Simulation summary

Crystal, Space group, Case, Method, Remark, Result
adsorbate-free β-Si3N4(10-10), -, "C atom (in C2H6N; bonded to 3 H and N; one of 2 alike) of reacted Hf(NMe2)4 (split into C6H17HfN3 (on N and Si), H (on N) and C2H6N (on Si)), coverage 0.76 × 10¹⁴ cm⁻²", PBEsol ΔSCF on r2SCAN+rVV10 geometries, not checked against measurements; other products may be lower, "core-level shift of C 1s, referenced to C bonded to 3 H and N in isolated Hf(NMe2)4, mean of 8 such atoms 0.61 eV"
solid Os(C5H4Br)(C5H5) (C5H4Br has SMILES Brc1ccc[cH-]1), -, "molecular solid in P21/m, primitive cell of 2 formula units, assumed to pack like the corresponding ruthenium compound", rev-vdW-DF2, this method missed its lab check on differences between like compounds; this functional's sublimation energies depend on the pseudopotentials, energy of sublimation in the static-lattice approximation 102.0 kJ/mol; molar enthalpy of sublimation at T = 298 K 96.5 kJ/mol; rigid-molecule static sublimation energy (in-crystal molecular geometry) 102.9 kJ/mol; monomer relaxation energy E(optimized) − E(crystal geometry) -0.9 kJ/mol
B1-phase Zn0.67Mg0.33O with In occupying 4.17% of the cation sites and 2.08% of the cation sites vacant for charge compensation, -, "0 GPa, Zn29Mg16In2O48 quasirandom supercell, single configuration", r2SCAN+rVV10, -, effective coordination number of oxygen 5.8; mean bond length around O 2.120 angstrom
InAlP2 (P-4m2) with C on 3.12% of the In sites (3.4×10²⁰ cm⁻³), -, "ordered alloy, periodic array of neutral dopants, at the undoped r2SCAN lattice, site symmetry m, no spin-orbit coupling", r2SCAN, "not checked against measurements; another form is close in energy, and other methods may prefer it", "theoretical average energy of the spin-majority C p gap state, referenced to the valence-band maximum 0.32 eV; theoretical lower band edge of the majority-spin C p defect band within the gap, above EV 0.25 eV; theoretical upper band edge of the in-gap C p level (majority spin) above the VB edge 0.35 eV; occupation of the majority-spin C-p level between the VBM and CBM 100 %; C-projected weight of the majority-spin C p level within the bandgap 30 %"
quartz (SiO2), P3221, "Tc(Si) defect, total spin moment of 3 μB in the -2 charge state and 4 μB in the -3 charge state, with a metastable structure in the -2 charge state", DD-r2SCAN, an unsure charge correction; such values missed their lab check, emission FWHM at 0 K for hole capture in charge state -3 0.62 eV
clean AlN (10-10), -, "reaction N2H4(g) → NH2* + NH2* (dissociative adsorption; NH2 goes to the Al atom and NH2 to the N atom) at two bonded surface atoms (bare Al and bare N), 1.23 nm² supercell", r2SCAN+rVV10, one fragment hasn't reached its own site; other bonds change too, "zero-point correction to ΔE_rxn, from the separated reactants to the product 0.05 eV"
the gas-phase protolysis Ti(NH2)2Cl2 + NH3 → Ti(NH2)3Cl + HCl, -, -, PBE0-D3(BJ)//ωB97X-D3(BJ), the same calculation in ωB97M-V missed its lab check on transition metals' reaction enthalpies, ΔrH(298 K) 81.0 kJ/mol
cubic zinc-blende BeO with 16.7% of the cations substituted by Zn, -, "0 GPa, Be40Zn8O48 quasirandom supercell, single configuration", r2SCAN, not checked against measurements, lattice parameter a 3.926 angstrom
the gas-phase dissociative electron attachment e⁻ + SbMe2(NEt2) → SbMe2⁻ + NEt2, -, -, CCSD(T)//ωB97X-D3(BJ), not checked against measurements, thermochemical reaction threshold ΔE(0 K) 1.37 eV
amorphous SiO_x (x = 1.5) in a supercell of composition Si44O66, -, "one NH3 molecule, at rest in the lowest-energy site of one cell, centered 2.45 Å from the nearest atom of the pristine glass, shortest contact N–Si 2.10 Å", r2SCAN+rVV10, the glass is a bond-switching model, "maximum guest harmonic frequency in the frozen-host approximation 3530 cm-1; 2nd highest harmonic frequency from the guest-only partial Hessian 3490 cm-1; ω_harm of the guest (3rd highest mode, fixed host) 3390 cm-1; 4th highest harmonic frequency from the guest-only partial Hessian 1630 cm-1; 5th highest harmonic frequency from the guest-only partial Hessian 1610 cm-1; 6th highest harmonic frequency from the guest-only partial Hessian 1260 cm-1"
reactant complex of the gas-phase ligand exchange Sc(N(CH3)2)3 + Si2H6 → ScH(N(CH3)2)2 + CH3N(CH3)SiH2SiH3, -, spin multiplicity 1, PW6B95-D3(BJ)//ωB97X-D3(BJ), not checked against measurements, enthalpy at 298 K with respect to the infinitely separated reactants -44.8 kJ/mol
decomposition of adsorbed CH3NH to adsorbed CH3N and adsorbed H on silicon-terminated HfSi(210) (indexed with b < c < a), -, -, rev-vdW-DF2, this method missed its lab check, energy barrier for the surface reaction from the adsorbed initial state 0.77 eV
pristine MgO(100) surface, -, "reaction Mg(SCH3)2* + 2 H* (on O) → Mg vacancy holding 2 H + Mg(SCH3)2(g) at a top Mg atom (originally bonded to 5 O), 1.41 nm² supercell", HSE06-D3(BJ)//r2SCAN+rVV10, not checked against measurements; a state may be metastable, desorption energy of the volatile etch product 4.16 eV
C on Si's site near the interface of SiO2 on the polar faces of 4H-SiC, -, "5.2 Å into the amorphous SiO2 from interface 2, the C face, (000-1), of 4H-SiC against SiO2, at a site bonded to 4 O", HSE06, one site in one model; not converged with the cell's size; this method missed its lab check, effective U for charge state -1 -2.85 eV
beta-Ga2O3, C2/m, "Li on Ga's site next to Sn on Ga's site, in its lowest form at each charge", HSE06, its two charges lie on unlike sites or axes; not checked against measurements, "E(+1/0) - E_VBM 1.01 eV; rate of change with pressure of ET − EV for the (+1/0) level -2 meV/GPa; shift per unit pressure of the (+1/0) trap depth measured from the conduction band edge, EC − ET 48 meV/GPa"
gaseous C2F3, -, name: trifluorovinyl radical, G0W0@ωB97X-D3(BJ)//ωB97X-D3(BJ), not checked against measurements, "vertical ionization energy from occupied level 13 (counted from the HOMO, degenerate levels as one) 26.1 eV; vertical ionization energy from occupied level 14 (counted from the HOMO, degenerate levels as one) 38.8 eV; vertical ionization energy from occupied level 15 (counted from the HOMO, degenerate levels as one) 40.3 eV"
4H-SiC(0001) with 1 ML of OH atop the surface Si atoms, -, "band of the bend of OH bonded to Si (the lower in wavenumber of 2 such; 10 modes per cell) at the reacting site before the step O-H* + HfCl4 → O-HfCl3* + HCl, 1.0 nm² surface cell", rev-vdW-DF2, not checked against measurements; an idealized termination, absolute IR intensity A per cell (E-field perpendicular to the surface) 3.4 km/mol
gaseous HfCp(OMe), -, name: (cyclopentadienyl)(methoxo)hafnium, G0W0@ωB97X-D3(BJ)//ωB97X-D3(BJ), not checked against measurements; spin-contaminated, "vertical ionization energy from occupied level 1 (counted from the HOMO, degenerate levels as one) 6.0 eV; vertical ionization energy from occupied level 2 (counted from the HOMO, degenerate levels as one) 9.1 eV; vertical ionization energy from occupied level 3 (counted from the HOMO, degenerate levels as one) 10.7 eV; vertical ionization energy from occupied level 4 (counted from the HOMO, degenerate levels as one) 13.3 eV; vertical ionization energy from occupied level 5 (counted from the HOMO, degenerate levels as one) 13.8 eV; vertical ionization energy from occupied level 6 (counted from the HOMO, degenerate levels as one) 15.2 eV"
gaseous Sn(NEtMe)3, -, name: tris(ethylmethylamido)tin, G0W0@ωB97X-D3(BJ)//ωB97X-D3(BJ), not checked against measurements, "vertical ionization energy from occupied level 1 (counted from the HOMO, degenerate levels as one) 6.8 eV; vertical ionization energy from occupied level 2 (counted from the HOMO, degenerate levels as one) 7.7 eV; vertical ionization energy from occupied level 3 (counted from the HOMO, degenerate levels as one) 8.2 eV; vertical ionization energy from occupied level 4 (counted from the HOMO, degenerate levels as one) 8.5 eV; vertical ionization energy from occupied level 5 (counted from the HOMO, degenerate levels as one) 9.2 eV; vertical ionization energy from occupied level 6 (counted from the HOMO, degenerate levels as one) 10.7 eV"
hydroxylated m-HfO2(001) at a bridging OH coverage of 7.6 nm⁻², -, "C atom (in C12H29N3Ta; bonded to N and 3 C) of the adsorbed product of the step O-H* + Ta(NtBu)(NEt2)3 → O-Ta(NtBu)(NEt2)2* + HNEt2, coverage 0.95 × 10¹⁴ cm⁻²", r2SCAN ΔSCF on r2SCAN+rVV10 geometries, "its lab check passed, but had no case like this; the product may have lower forms", "C 1s binding energy (referenced to the vacuum level of the adsorbate-free surface, calibrated to one measured line) 290.62 eV"
theta-Al2O3, -, "V(O)-V(O) associate, charge +1, spin 1/2, on the O site with 3 Al at a mean 1.83 Å and the O site with 3 Al at a mean 1.79 Å, about C1 symmetry, nucleus: Al with 5 O at 1.84 to 1.98 Å, 3.32 Å from the atom with the most spin", r2SCAN on HSE06 geometries, this charge is never the stable one, aluminum-27 nuclear quadrupole coupling eQV_zz/h 8.06 MHz; Voronoi atomic spin population ρ 0.135 electrons
Si-I, -, "Au(Si)-Mn(i) associate, M_tot = 4 μ_B at q = 0, M_tot = 5 μ_B at q = -1", HISS, -, "configuration-coordinate difference ΔQ between the q = 0 and q = -1 equilibrium geometries 1.48 amu^½ Å; max. atomic displacement, 0/-1 0.08 angstrom"
"bare Ge(111), with adatoms and rest atoms (2×2)", -, "recoil ejection of Ge from the surface, one recoil event of 5.939 eV, momentum normal to the surface and toward the vacuum, outermost Ge held to the surface by 4 Ge–Ge bonds, 1.66 nm² cell at 0 K", r2SCAN molecular dynamics, -, perpendicular kinetic energy E⊥ of Ge at 14.58 fs 5.02 eV; perpendicular kinetic energy E⊥ of Ge at 27.55 fs 3.84 eV; perpendicular kinetic energy E⊥ of Ge at 46.01 fs 2.50 eV; perpendicular kinetic energy E⊥ of Ge at 69.19 fs 1.54 eV; perpendicular kinetic energy E⊥ of Ge at 93.47 fs 0.99 eV; perpendicular kinetic energy E⊥ of Ge at 128.84 fs 0.67 eV
"lanthanum and vanadium co-doped HfO2, monoclinic P21/c polymorph, 3.12% and 3.12% of cation sites respectively", -, "0 GPa, Hf30LaVO64 quasirandom supercell, single configuration", r2SCAN+rVV10, -, density ρ 9.912 g cm⁻³; effective phonon frequency of the polar modes 323 cm-1